DFT results

RbGeAs [P3m1]; DFT (r2SCAN); atomic volume: 29.1 Å3/atom
CaAgIn [I4/mmm]; hybrid DFT (HSE06); density of states within about 0.2 eV of the Fermi energy: 0.324 states/eV per atom
SrIr₂Zn [R3̄m]; SevenNet-l3i5 (machine-learned potential); bulk modulus K: 71 GPa
PdPtSe₂ [Pmmm]; MS-PBEl; heat of formation: -0.26 eV per atom
Al₂PAs [Pmc2₁], at 4 gigapascals; DFT (r2SCAN); calculated Eg^dir: 2.118 eV
TiSi [P4/mmm]; PET-MAD-S 1.6 (machine-learned potential); atomic volume: 14.4 Å3/atom
TiRhAg₂ [I4/mmm]; PET-OMat-S (machine-learned potential); atomic volume: 16.0 Å3/atom
BaSrAg2P2 [P-3m1], -2.4% biaxial strain in the (0001) plane; DFT-PBEsol; lowest optical phonon frequency at Γ (imaginary shown as negative): 78.27 cm^-1